crystal	case	theory	remark	q for E_VBM ≤ E_F ≤ E_CBM in a-InGa3Zn2O8 [e]
Sn on Ga's site with added H near the interface of amorphous HfO2 on amorphous InGa3Zn2O8	2.6 Å into the amorphous InGa3Zn2O8 from interface 1	DFT-r2SCAN	one site in one model; shallow levels aren't counted; includes a wider rearrangement of the stack	2